ZrTi3S8 [R-3m], at 1.5 GPa | HSE | volume per atom: 20.1 Å3/atom